Calculated properties

tau-Al3Co20B6 by r2SCAN → lowest antisite pair formation energy 0.30 eV
La5Si3 (No. 140) by r2SCAN → lowest antisite pair formation energy 2.84 eV